Q: What does r2SCAN meta-GGA give for wurtzite AlN co-doped with Li (4.17% of cation sites) and Ta (4.17% of cation sites) (stress-free, one quasi-random Al44Li2Ta2N48 cell, uniform polarization reversal through the layered hexagonal structure) (remark: the same calculation in r2SCAN+rVV10 missed its lab check; real films switch at far lower fields)?
A: The ideal coercive field from the steepest point of the switching energy profile, forward is 23.9 MV/cm and the homogeneous-switching coercive field from the path's steepest slope, backward is 22.2 MV/cm.

Task: estimate the RPBE//r2SCAN+rVV10 result for the reaction GaCl(g) → GaCl* (adsorption of a growth species) on clean InN(000-1) with a 2×2 In-adatom reconstruction (1.30 nm² cell) (remark: not checked against measurements; a bond of the slab itself opens).
Answer: reaction energy for adsorption (negative if exothermic) -2.27 eV

Q: What does HSE06 hybrid DFT give for Se at the O position in c-In2O3 (net spin 1 μB at charge +3 and 0 μB at charge +2, in a metastable form at charge +3) (remark: it has rearranged away from the named sites; one charge is never the lowest (negative U); such energies were too low in their lab check)?
A: The vertical optical emission energy, conduction band to defect, charge +3 before capture is 1.61 eV.

Task: estimate the HSE06 hybrid DFT result for a Si vacancy near the interface in a HfO2/SiO2/Si0.75Ge0.25(001) stack, Si0.75Ge0.25 strained to Si (7.3 Å into the Si0.75Ge0.25 from interface 4, the lower (001) face of Si0.75Ge0.25 against SiO2, at a site bonded to 1 Ge + 3 Si, Fermi level at the VBM of Si0.75Ge0.25, against Si) (remark: one site in one model; includes a wider rearrangement of the stack; not converged with the cell's size; not checked against measurements).
Answer: formation energy, charge state -1 3.94 eV

Q: What does DD-RSH-CAM give for Ag at the Ga position in AlGaSb2 (P-4m2) (an ordered alloy) (remark: spin-orbit coupling matters here, and is left out; may be too deep; less sure for a partly filled d or f shell)?
A: The acceptor ionization energy (-1/0) is 0.25 eV, the (-1/0) thermodynamic transition level below the conduction band edge is 0.91 eV, the (-2/-1) thermodynamic transition level above the valence band edge is 0.57 eV and the (-2/-1) thermodynamic transition level below the conduction band edge is 0.59 eV.

Q: What does DD-RSH-CAM give for Re on Y's site in YAG (Y3Al5O12) (Ia-3d)?
A: The zero-phonon line energy E_ZPL for capture of an electron by the defect with charge +2 is 4.79 eV, the E_rel (e⁻ capture at q = +2) is 1.97 eV, the mean phonon energy Eph for capture of an electron by the +2 charge state is 60 meV, the lower limit of the Huang-Rhys parameter for electron capture at q = +2 is 33.0, the classical electron capture barrier ΔEb (initial charge +2) is 1.01 eV and the emission maximum assuming radiative electron capture by a center of charge +2 is 2.82 eV.

Task: estimate the G0W0@ωB97X-D3(BJ)//ωB97X-D3(BJ) result for gaseous [GaBr3]2 (name: gallium tribromide dimer) (remark: not checked against measurements).
Answer: vertical ionization energy from occupied level 8 (counted from the HOMO, degenerate levels as one) 13.5 eV, vertical ionization energy from occupied level 9 (counted from the HOMO, degenerate levels as one) 16.1 eV, vertical ionization energy from occupied level 10 (counted from the HOMO, degenerate levels as one) 24.2 eV, vertical ionization energy from occupied level 11 (counted from the HOMO, degenerate levels as one) 24.2 eV, vertical ionization energy from occupied level 12 (counted from the HOMO, degenerate levels as one) 25.0 eV and vertical ionization energy from occupied level 13 (counted from the HOMO, degenerate levels as one) 25.8 eV

Q: What does HSE06 hybrid DFT give for a Ru interstitial in GaN (charge +1, spin 1/2, about Cs symmetry, nucleus: Ga with 4 N at 1.93 to 1.95 Å, 3.93 Å from the atom with the most spin) (remark: this charge is never the stable one; the isotropic part lacks core polarization)?
A: The Fermi contact term for ⁶⁹Ga is 38.0 MHz and the dipolar hyperfine coupling T(⁶⁹Ga) (A∥ = A_iso + 2T) is 4.17 MHz.